Within rev-vdW-DF2 with spin-orbit coupling, a 3-layer MoSe2 slab with the stacking sequence AbA-CaC-AbA (stacking read from the bottom up, capitals denote anions, electrostatically doped in a symmetric double-gate geometry, carrier temperature 300 K, ions clamped) (remark: not checked against measurements) is found to have a share of the carriers on layer 1 from the bottom with 1×10¹³ electrons per cm² of 0.24, a share of the carriers on layer 2 from the bottom with 1×10¹³ electrons per cm² of 0.52, a share of the carriers on layer 3 from the bottom with 1×10¹³ electrons per cm² of 0.24, a share of the carriers on layer 1 from the bottom with 3×10¹³ electrons per cm² of 0.26, a share of the carriers on layer 2 from the bottom with 3×10¹³ electrons per cm² of 0.47 and a share of the carriers on layer 3 from the bottom with 3×10¹³ electrons per cm² of 0.26.